DFT results

When Ar at the Σ3 (112)[1-10] symmetric tilt grain boundary in bcc Mo (one solute atom per 0.73 nm²) is calculated with RPBE (remark: only its sign in r2SCAN was checked against measurements), the Rice-Wang change in the work of separation per solute atom (negative if embrittling) (solute at its most stable site on either fracture surface) is -7.82 eV.

We ran optB88-vdW//rev-vdW-DF2 on the splitting of adsorbed Al(CH3CH(CH2)CH3)2Cl into surface-bound Al(CH3CH(CH2)CH3)2 and one chlorine adatom on the aluminum-terminated (10-11) face of Ni2Al3 (remark: this method puts whole depositions too far uphill) and found that its reaction energy (each species adsorbed separately) is -0.10 eV.

When a Zn atom (bonded to 2 C, and to F and 2 Al of the surface) of intact adsorbed ZnEt2 on AlN (0001) face with adsorbed fluorine (F/top-layer Al atomic ratio = 0.75) (adsorbed at an areal density of 1.00/nm²) is calculated with r2SCAN on r2SCAN+rVV10 geometries (remark: the slab has an unscreened polarization field; at best metastable, as a reacted form is lower; a bond of the surface opens), the Bader charge of Zn (ground state) is 0.95 e, the Bader charge of Zn (with the core hole, counting its charge) is 1.47 e and the adsorbate's gain of Bader electrons with the core hole (which overstates the charge transfer) is 0.22.

We ran r2SCAN with HSE06 band edges on Sc_{Hf} in hafnon (HfSiO4) (each chemical potential set to the energy per atom of the pure element) (remark: not checked against measurements) and found that its formation energy with Fermi level in mid gap is 0.67 eV and its most stable charge with Fermi level in mid gap is -1 e.